Simulation summary

Nb6CN2 (P-31m), (10-10) surface, 9.2 Å film by HSE06 hybrid DFT -> work function 3.48 eV
CrPd2O6 (C2/m, #12) by N12 (remark: doubtful: it includes the strain energy of another functional's geometry) -> formation energy -0.67 eV/atom
Sc4AsTe3 (Cmmm, #65), aluminum dopant on an arsenic site (Al_As), 1 of 4 replaced by BEEF-vdW -> density of states within about 0.4 eV of the Fermi level 0.584 states/eV per atom
Cu8Al (I4/mmm, #139) by HSE06 hybrid DFT -> calculated band gap 0.00 eV
Pt2S3Se, Bi substituting for Pt (site 3 of 3) in a sheet, 1 in 12 by HSE06 hybrid DFT -> work function 5.40 eV
tetragonal rutile VO2, iridium dopant on a vanadium site (Ir_V), 1 of 8 replaced by MGGAC -> density of states within about 0.4 eV of the Fermi level 0.291 states/eV per atom, spin polarisation near the Fermi level 98.74 %, net spin moment of the cell 6 μB, largest spin moment on one atom 1.224 μB
(100) NaAsS2 surface (C2/c, #15), film thickness 13.2 Å by r2SCAN+rVV10 (remark: doubtful: it includes the strain energy of another functional's geometry) -> surface energy 0.41 J/m2
Ti4VO8 (C2/m, #12), neutral titanium vacancy (Vac_Ti) (site 1 of 3), cell size N_atoms = 26 by GAM (remark: doubtful) -> net spin moment of the cell 4.004 μB
Ca3MgPd8 (Cm, #8), neutral palladium vacancy (V_Pd) (site 4 of 4), cell size N_atoms = 36 by rev-vdW-DF2 -> density of states within about 0.4 eV of the Fermi level 0.537 states/eV per atom
KH2N (P21212, #18) by HSE06 hybrid DFT -> calculated smallest direct gap 3.769 eV
BaTiH4 (R-3m, #166), neutral hydrogen vacancy (V_H) (9-fold site), 42-atom cell, μi = μi(pure element) by HSE06 hybrid DFT (remark: doubtful: it includes the strain energy of another functional's geometry) -> formation energy -1.36 eV
W3Ti5Si8 (Pmm2, #25), neutral silicon vacancy (V_Si) (site 3 of 4), cell size N_atoms = 32 by HISS+SOC -> density of states within about 0.4 eV of the Fermi level 0.392 states/eV per atom